Simulation summary

Q: What does RPBE-D3//r2SCAN+rVV10 give for XeF₂/GaN(0001) with NH₂ and NH₃ on the top-layer Ga atoms in a 3:1 ratio (coverage 0.95 per nm², reacted: split into Xe (unbound) and 2 × F (unbound), 2 Xe-F bonds opened) (remark: not checked against measurements; the slab has an unscreened polarization field; other products may be lower)?
A: The E_ads for reactive adsorption from the gas phase (negative if exothermic) is -3.07 eV.

Task: estimate the RPBE-D3//r2SCAN+rVV10 result for acetone adsorbed on Si(111), with one H on each top Si atom (coverage 0.87 per nm², reacted: C3H7O (with H from the surface, on Si)) (remark: not checked against measurements; other products may be lower).
Answer: E_ads for reactive adsorption from the gas phase (negative if exothermic) -1.36 eV

Task: estimate the r2SCAN+rVV10 result for Ru(EtCp)2 adsorbed on bare TiN(111), ending in Ti (coverage 0.68 per nm², reacted: split into RuC14H16 (on Ti) and 2 × H (on Ti), 3 Ru-C and 3 C-H bonds opened and 1 Ru-H bond formed) (remark: this method missed its lab check; the slab's magnetism is unchecked; the slab's magnetism is probably much exaggerated; other products may be lower).
Answer: E_ads for reactive adsorption from the gas phase (negative if exothermic) -7.19 eV

Task: estimate the r2SCAN+rVV10 result for NF₃ on clean MgO(100) (coverage 0.71 per nm², reacted: split into NF (on Mg and O) and 2 × F (on Mg), 2 F-N bonds opened) (remark: not checked against measurements; other products may be lower).
Answer: E_ads for reactive adsorption from the gas phase (negative if exothermic) -1.66 eV

Q: What does r2SCAN+rVV10 give for CF₂ adsorbed on an α-cristobalite SiO₂(101) slab carrying 4.9 NH₂ per nm² (coverage 0.61 per nm², reacted: CH2NF2 (with NH2 from the surface, on Si)) (remark: not checked against measurements; the surface is metastable, as it has a lower form; other products may be lower)?
A: The E_ads for reactive adsorption from the gas phase (negative if exothermic) is -2.09 eV.

Q: What does vdW-DF2 give for 4-hydroxypent-3-en-2-one (acetylacetone enol) adsorbed on the bare IrO₂ (110) facet (coverage 0.83 per nm², reacted: split into C5H7O2 (on Ir) and H (on O), 1 C-H bond opened) (remark: the same calculation in r2SCAN+rVV10 missed its lab check; the thin slab distorts; other products may be lower)?
A: The E_ads for reactive adsorption from the gas phase (negative if exothermic) is -3.00 eV.

Q: What does vdW-DF2 give for SiH₂Cl₂ adsorbate on the W-terminated face of bare WC(0001) (coverage 1.14 per nm², reacted: split into SiH2 (on W) and 2 × Cl (on W), 2 Si-Cl bonds opened) (remark: the same calculation in r2SCAN+rVV10 missed its lab check; other products may be lower)?
A: The E_ads for reactive adsorption from the gas phase (negative if exothermic) is -2.99 eV.

Task: estimate the r2SCAN+rVV10 result for HBr adsorbed on bare 4H-SiC(11-20) (coverage 0.93 per nm², reacted: split into Br (on Si) and H (on C), 1 Br-H bond opened) (remark: this method missed its lab check; other products may be lower).
Answer: E_ads for reactive adsorption from the gas phase (negative if exothermic) -3.30 eV

Q: What does RPBE-D3//r2SCAN+rVV10 give for AsH₃ adsorbed on bare bixbyite-structured In₂O₃(111) (coverage 0.56 per nm², reacted: split into AsH2 (on O) and H (on O), 1 As-H bond opened) (remark: not checked against measurements; electrons probably enter the slab's conduction band, so it's sensitive to the cell and method; other products may be lower)?
A: The E_ads for reactive adsorption from the gas phase (negative if exothermic) is -1.62 eV.

Q: What does rev-vdW-DF2 give for GaMe3 adsorbed on Pt(111), with a quarter layer of O in fcc hollows (2×2) (coverage 0.94 per nm², reacted: split into GaCH3 (on O and Pt), CH3 (on O) and CH3 (on Pt), 2 Ga-C bonds opened) (remark: not checked against measurements; other products may be lower)?
A: The E_ads for reactive adsorption from the gas phase (negative if exothermic) is -3.51 eV.

Q: What does RPBE-D3//r2SCAN+rVV10 give for MoCl₅/freestanding 1L-MoS₂ with V_S in the top S plane at a concentration of 1 per 16 sites of that plane (coverage 0.72 per nm², reacted: split into MoCl4 (unbound) and Cl (on Mo), 1 Mo-Cl bond opened) (remark: not checked against measurements; other products may be lower)?
A: The E_ads for reactive adsorption from the gas phase (negative if exothermic) is -1.25 eV.

Task: estimate the ωB97M-V//r2SCAN+rVV10 result for WF6 adsorbed on chlorinated α-Al2O3(0001), with 5.1 terminal Cl and 5.1 bridging OH per nm² (coverage 0.73 per nm², reacted: WF6Cl (with Cl from the surface, on Al)) (remark: not checked against measurements; other products may be lower).
Answer: E_ads for reactive adsorption from the gas phase (negative if exothermic) -0.45 eV

Task: estimate the RPBE-D3//r2SCAN+rVV10 result for SiMe2(NMe2)2 adsorbed on bare β-Si3N4(0001) (coverage 0.67 per nm², reacted: split into SiC6H17N2 (on N and Si) and H (on N), 1 C-H bond opened) (remark: not checked against measurements; the surface is metastable, as it has a lower form; other products may be lower).
Answer: E_ads for reactive adsorption from the gas phase (negative if exothermic) -4.66 eV

Task: estimate the RPBE-D3//r2SCAN+rVV10 result for O₃ adsorbate on Ge(111) with a complete Ge–H termination layer (coverage 0.80 per nm², reacted: split into O (on Ge) and O2 (on Ge), 1 O-O bond opened) (remark: not checked against measurements; other products may be lower).
Answer: E_ads for reactive adsorption from the gas phase (negative if exothermic) -3.70 eV

Task: estimate the HSE06-D3//r2SCAN+rVV10 result for CF adsorbed on bare monoclinic HfO2(-111) (coverage 0.76 per nm², reacted: split into C (on Hf and O) and F (on Hf), 1 C-F bond opened) (remark: not checked against measurements; other products may be lower).
Answer: E_ads for reactive adsorption from the gas phase (negative if exothermic) -3.88 eV

Task: estimate the RPBE-D3//r2SCAN+rVV10 result for CF2 adsorbed on bare monoclinic ZrO2(001) (coverage 0.93 per nm², reacted: split into CF (on O and Zr) and F (on Zr), 1 C-F bond opened) (remark: not checked against measurements; the surface is metastable, as it has a lower form; other products may be lower).
Answer: E_ads for reactive adsorption from the gas phase (negative if exothermic) -3.55 eV